Computed values

r²SCAN run on melt-quenched amorphous InGaZnO4 (quench rate 270 K/ps), In atom (bonded to 5 O; to 4 O without the defect; 3.96 Å from the defect) at an O vacancy holding one H (charge +1; as H on metal; the missing O was bonded to 1 In and 3 Zn; nearest metals Zn at 1.9 Å, Zn at 2.3 Å, In at 2.6 Å, Zn at 2.9 Å and Ga at 3.2 Å) (remark: such values missed their lab check, which had only other elements; a learned potential made the glass; includes a lasting rearrangement of the glass) finished: nuclear quadrupole interaction constant C_Q(¹¹⁵In) = -316 MHz, asymmetry parameter η of the electric field gradient tensor = 0.72